First-principles data

InGaBi2 (P4/nmm), (001) surface by r2SCAN+rVV10 → surface energy per unit area 0.30 J/m²
Sr2Zn2As3(10-1) surface (C2/m) by r2SCAN → surface energy per unit area 0.61 J/m²
SrMg8Hg16Cd7S32 (I-42m), (110) surface by r2SCAN → surface energy per unit area 0.39 J/m²
MoRu3(10-13) surface (P6_3/mmc) by r2SCAN → surface energy per unit area 2.85 J/m²